Crystal & Case & Theory & Remark & Activation barrier (from the adsorbed state) [eV] & Transition-state energy (relative to the separated reactants) [eV] \\
\hline
OH-terminated amorphous SiO$_{2}$ (4.1 OH nm⁻²) & reaction O-H* + SiMe2(nBu)(NMe2) → O-SiMe2(nBu)* + HNMe2 (SiMe2(nBu)(NMe2) = butyl(dimethylamino)dimethylsilane), 1.45 nm² periodic slab model & optB88-vdW//r2SCAN+rVV10 & r2SCAN+rVV10 missed its lab check on barriers; one patch of a glass that a learned potential made; the slab has a lower form & 0.61 & -0.87 \\